Computed values

Compound; System; Theory; Remark; Chemisorption or physisorption energy (negative if bound) [eV]
adsorbed CH3CH(CH3)OH on Me-amd-precovered (2.5 nm⁻²) Rh(111); 1.57 nm² cell, Me-amd: N,N'-dimethylacetamidinate; r²SCAN+rVV10//rev-vdW-DF2; "the same calculation in rev-vdW-DF2 missed its lab check on clean surfaces; the slab's lower magnetic state isn't used"; -0.94